Simulation summary

KNO<sub>3</sub>Rb<sub>2</sub> (I4cm, #108) (element: O) was studied in r2SCAN, initial state alone, where its mean initial-state E<sub>B</sub>(O 1s) equals 529.47 eV and its site-to-site spread (max − min) of O 1s binding energies in the initial-state approximation equals 5.53 eV.
Nb2NO6F (Cm) (element: O) was studied in r2SCAN, initial state alone, where its mean initial-state E<sub>B</sub>(O 1s) equals 528.09 eV and its site-to-site spread (max − min) of O 1s binding energies in the initial-state approximation equals 6.22 eV.
Ba<sub>10</sub>V<sub>6</sub>O<sub>25</sub> (barium vanadium oxide) (P-6, #174) (element: O) was studied in r2SCAN, initial state alone, where its mean initial-state E<sub>B</sub>(O 1s) equals 527.72 eV and its site-to-site spread (max − min) of O 1s binding energies in the initial-state approximation equals 2.77 eV.